{"compound": "c-silicon", "system": "boron at a substitutional site paired with the chromium interstitial, charge 0, C3v symmetry, atom: the defect's B, with 4 Si and 1 Cr as neighbours", "method": "DFT (r2SCAN)", "remark": "further local modes may be missing", "on-site force constant (stiffest axis, with all other atoms held) [eV/Å²]": 16.8, "on-site force constant (middle axis, with all other atoms held) [eV/Å²]": 8.46, "on-site force constant (softest axis, with all other atoms held) [eV/Å²]": 8.26}
{"compound": "adsorbate-free Ta(110) surface", "system": "ordered monolayer of the carboxylic acid C8H8O2 (R-COOH → RCOO* + ½ H2, R = benzyl), grafting density 4.35 molecules/nm², 2 per simulation cell", "method": "r2SCAN+rVV10 on rev-vdW-DF2 geometries", "remark": "this kind of calculation missed its lab check; such changes were mostly too negative; a carboxylate has bent over, and binds through its carbon too", "change in work function on coating [eV]": -1.57}
{"compound": "In on Ni's site in amorphous Ni50Zr50", "system": "mean over sites", "method": "PBEsol on r2SCAN geometries", "remark": "not checked against measurements; a learned potential made the glass; only 2 sites gave a value", "substitution energy (against bulk In and bulk Ni) [eV]": 1.10}
{"compound": "β-silicon nitride", "system": "silicon-site carbon paired with silicon-site titanium, charge +1, spin 1/2, about C1 symmetry, nucleus: Si with 4 N at 1.72 to 1.73 Å, 1.72 Å from the atom with the most spin, the higher in isotropic coupling's size of 2 such", "method": "PBEsol on HSE06 geometries", "net spin on the atom (in its Voronoi cell) [electrons]": 0.009}
{"compound": "fluorinated monoclinic HfO2(-111) with 18.3 × 10¹⁴ F atoms/cm²", "system": "one impact of a neutral 25 eV Cl atom, normal incidence, aimed 0.1 Å from the highest Hf atom, on a line passing 0.54 Å from an F 1.8 Å above the top and 0.10 Å from an Hf at the top, slab at 0 K", "method": "r2SCAN+rVV10 on r2SCAN geometries", "remark": "not checked against measurements; one trajectory, not a mean", "lasting energy change (of the relaxed slab holding the Cl and whatever left it, at rest, over the untouched slab and the free projectile) [eV]": 2.71}
{"compound": "gaseous MoSF2", "system": "name: difluorosulfidomolybdenum", "method": "binary-encounter-Bethe (BEB) theory on G0W0 levels//ωB97X-D3(BJ)", "remark": "not checked against measurements", "electron-impact ionization rate coefficient (Maxwellian electrons, kT = 2 eV) [m³/s]": 2.4e-16, "electron-impact ionization rate coefficient (Maxwellian electrons, kT = 3 eV) [m³/s]": 2e-15, "electron-impact ionization rate coefficient (Maxwellian electrons, kT = 5 eV) [m³/s]": 1.4e-14, "electron-impact ionization rate coefficient (Maxwellian electrons, kT = 10 eV) [m³/s]": 7.1e-14}
{"compound": "surface-fluorinated monoclinic HfO2(-111) (F coverage: 18.3 atoms/nm²)", "system": "reaction Hf(OCH3)2* + 2 F* → Hf vacancy + HfF2(OCH3)2(g) at a top Hf atom (originally bonded to 6 F; already out on the surface, 6.3 Å from its lattice site), restructured surface, 1.31 nm² supercell", "method": "HSE06-D3(BJ)//r2SCAN+rVV10", "remark": "not checked against measurements; includes a rearrangement of the surface; the surface has many rebuilt forms, and lower ones may exist; the surface is metastable, as it has a lower form", "desorption energy of the etch product [eV]": 2.96}
{"compound": "zinc-blende InSb", "space_group": "F-43m", "system": "Re on In's site", "method": "r2SCAN+rVV10 with HSE06 band edges", "remark": "an unsure finite-size correction; spin-orbit coupling matters here, and is left out; less sure for a partly filled d or f shell; this method missed its lab check", "transition level above valence band (+1/0) [eV]": 0.13, "transition level below conduction band (+1/0) [eV]": 0.23}